| compound | space group | system | functional | remark | result |
|---|---|---|---|---|---|
| clean Mo(110) | - | one impact of a neutral 5 eV F atom, θi = 0° from the normal, aim point 0.1 Å off the topmost Mo, impact parameter b = 0.10 Å (top Mo) and 1.47 Å (Mo, 2.1 Å deep), T_slab = 0 K, depth = 0 at the topmost host atom, positive downward | r²SCAN molecular dynamics | one trajectory, not a mean | nearest-neighbor distance of the projectile at t = 1.1 fs 3.06 Å; nearest-neighbor distance of the projectile at t = 8.1 fs 2.42 Å; nearest-neighbor distance of the projectile at t = 14.6 fs 1.77 Å; nearest-neighbor distance of the projectile at t = 21.1 fs 1.37 Å; nearest-neighbor distance of the projectile at t = 26.3 fs 1.71 Å; nearest-neighbor distance of the projectile at t = 34.7 fs 2.56 Å |
| Cu4 cluster on a (101)-oriented α-cristobalite SiO2 substrate with a surface density of 4.9 Si-H/nm² | - | most favorable adsorption geometry found, cluster unreacted with the surface | r²SCAN+rVV10 | this method missed its lab check; rests on an intact structure that is metastable against reacting with the surface | binding energy per atom relative to isolated adatoms (positive = bound) 1.76 eV; adatom detachment energy (one atom, final state an isolated adatom) 2.85 eV; formation energy per atom relative to the bulk metal 2.02 eV; Eb/n relative to isolated gas-phase atoms (positive = bound) 2.11 eV; E_frag (2 + 2 atoms, fragments adsorbed) 1.76 eV |
| clean Cu(100) | - | ordered monolayer of the phosphonic acid C4H11O3P (R-PO(OH)2 → RPO3* + H2, R = butyl), packing density 5.26 molecules/nm², 2 per supercell | optB88-vdW on rev-vdW-DF2 geometries | this kind of calculation missed its lab check; such changes were mostly too negative; noisy by about 0.05 eV | work function shift ΔΦ on coating 0.44 eV |
| gas-phase dissociative ionization e⁻ + SiF2(SMe) → SiF2 + SMe⁺ + 2 e⁻ | - | - | PBE0-D3(BJ)//ωB97X-D3(BJ) | not checked against measurements | thermochemical threshold at 0 K 10.92 eV |
| amorphous InGaZnO4 cooled from the melt at 270 K/ps | - | O atom (of a hydroxyl; neighbours In at 2.22 Å (which has 6 O), In at 2.24 Å (3 O), Zn at 2.24 Å (5 O); H at 0.967 Å; 0.97 Å from the defect) at interstitial H (charge -1; as a hydroxyl; nearest metals Zn at 2.5 Å, In at 2.5 Å, In at 2.7 Å, Zn at 2.7 Å and Zn at 2.8 Å) | r2SCAN | such values missed their lab check; a learned potential made the glass; the structure isn't a minimum in HSE06; it may ionize in a larger cell; metals trap two of the electrons, and in HSE06 such forms are almost never as stable as charge +1; includes a lasting rearrangement of the glass | ¹⁷O C_Q -6.11 MHz; quadrupole asymmetry parameter η 0.34 |
| hydrogen-terminated silicon (111) surface with a single hydrogen atom on every outermost silicon atom | - | ordered monolayer of the alkene C14H25F3 (Si-H* + R-CH=CH2 → Si-CH2CH2R*, R = 12,12,12-trifluorododecyl), packing density 3.13 molecules/nm², 2 per supercell | r²SCAN+rVV10 on rev-vdW-DF2 geometries | this kind of calculation missed its lab check; such changes were mostly too negative | work function change upon coating (vacuum level shift, no band bending) -0.09 eV |
| amorphous HfO2 with 6.7 OH groups/nm² | - | C atom (in C11H24HfN3; bonded to H, 2 C and Hf; one of 5 alike) of reacted HfCp(NMe2)3 (split into C9H17HfN2 (on O) and C2H7N (with H from the slab, with no bond to the surface)), 0.84 nm⁻² coverage | r²SCAN on r²SCAN+rVV10 geometries | one small patch, and a learned potential made the glass; other products may be lower | net Bader charge of the carbon atom in the ground state -0.15 e; Bader atomic charge q(C) in the core-hole final state, hole charge counted -1.28 e; extra electrons in the adsorbate's Bader volumes with the core hole relative to the ground state (overestimate of charge transfer) 0.10; range (max − min) of C 1s shifts over like atoms in the initial-state approximation 0.09 eV |
| reaction Ru(C6H6)(chd)* → Ru(cyclo[CCHCHCHCHCH])(chd)* + H* on Ru(0001) precovered with 7.5 NH per nm² | - | 1.59 nm² cell, chd: 1,3-cyclohexadiene | r²SCAN+rVV10//rev-vdW-DF2 | the same calculation in rev-vdW-DF2 missed its lab check on clean surfaces' barriers; it binds differently on the clean surface | ΔEa,app (covered − clean), with gas-phase reference states 1.23 eV |
| beta-Si3N4 | P63/m | interstitial Si, charge +2 | r2SCAN | such values missed their lab check; the frozen core may make Si's shifts 10 to 20% too large | initial-state Si 2p BE shift vs. pristine bulk (one atom, 0.0 Å from defect center) 1.69 eV; initial-state Si 2p BE shift vs. pristine bulk (one atom, 2.6 Å from defect center) 1.61 eV; initial-state Si 2p BE shift vs. pristine bulk (one atom, 2.7 Å from defect center) 1.42 eV; initial-state Si 2p BE shift vs. pristine bulk (one atom, 2.8 Å from defect center) 1.38 eV; initial-state Si 2p BE shift vs. pristine bulk (one atom, 3.0 Å from defect center) 1.04 eV; initial-state Si 2p core-level binding-energy shift relative to the perfect crystal (single atom 3.1 Å from the defect center, lower value of the 2 inequivalent sites at that distance) 0.88 eV |
| amorphous SiCN:H with a hydrogen content of 21 at.% (simulation cell Si46N32C26H28) | - | one NH3 molecule, most stable site in a single supercell, center 1.89 Å from the nearest unperturbed host atom, shortest guest–host distance d(H–H) = 1.30 Å, static | r²SCAN+rVV10 | the glass is a bond-switching model; bonds of the glass change; for the intact gas, which may also react with the glass | harmonic vibrational frequency of the guest's highest mode with the glass atoms frozen 3420 cm-1; 2nd highest harmonic normal-mode frequency of the gas species with the glass network fixed 2980 cm-1; 3rd highest harmonic vibrational wavenumber of the guest in the rigid glass 2610 cm-1; 4th highest harmonic frequency of the guest (host atoms fixed) 1610 cm-1; 5th highest harmonic frequency of the guest (host atoms fixed) 1580 cm-1; 6th highest harmonic frequency of the guest (host atoms fixed) 1440 cm-1 |
| zincblende indium phosphide | - | P_In, charge +2, atom: In with 4 P at 2.54 to 2.68 Å, 4.1 Å from the defect | r2SCAN | - | net Bader charge on In in the ground state 0.82 e; defect-induced change in the Bader charge on indium 0.00 e |